compound	symmetry	functional	volume [Å³/atom]
Ga2AlIn3N6	#157	GFN1-xTB (tight binding)	14.9